Calculated properties

When Na₂CuVSe₄ (space group C2, no. 5) is calculated with r²SCAN+rVV10, the total magnetic moment per atom is 0.00 Bohr magnetons per atom.
We ran HSE06 on Sr₄HgAs₂S₂ (space group I4/mmm, no. 139) and found that its theoretical minimum direct band gap is 1.55 eV and its bandgap calculated with spin–orbit coupling (SOC) is 0.67 eV.
When the (001) TmRu₂Si₂ surface (space group I4/mmm, no. 139) is calculated with r2SCAN, the γ_surf is 1.64 J/m^2.
When Lu₁₅UW₇SbO₄₈ (space group P1, no. 1) is calculated with r²SCANh, the formation energy from the elements is -3.23 eV/atom.
When V_N× in CaHfN₂ (space group R3̄m, no. 166) is calculated with r²SCAN with the RPA's correction, the RPA-corrected nitrogen vacancy formation energy is 3.68 eV.
We ran r2SCAN on Ba2Pt2ZnIn (space group P-4m2) and found that its formation energy from the elements is -0.70 eV/atom.
We ran r2SCAN on Ta₃C₂ (space group P6₃/mmc, no. 194) and found that its volumetric mass density is 14.78 g cm⁻³, its energy above the convex hull of competing phases is 59 meV per atom, its cohesive energy is 8.47 eV/atom and its D(E_F) is 0.47 per eV per atom.
When Cu3Ti3O8 (space group R-3m) is calculated with r2SCAN, the modulus of elasticity in shear is 37 GPa and the elastic modulus (E) is 102 GPa.
When the (010) surface of LiRh5In6 (space group Pmmn) is calculated with r²SCAN+rVV10, the γ_surf is 1.37 J/m^2.
We ran r2SCAN on NaCo₂As₂ (space group I4/mmm, no. 139) and found that its volume per atom is 17.0 Å3/atom.
When CaPb₂CdTe₂O₁₂ (space group P3̄, no. 147) is calculated with r²SCAN+rVV10, the modulus of elasticity in shear is 48 GPa and the elastic modulus (E) is 126 GPa.
When Sc₂Zr₃MoN₆ (space group C2/m, no. 12) is calculated with PBEsol, the modulus of elasticity in shear is 164 GPa and the elastic modulus (E) is 407 GPa.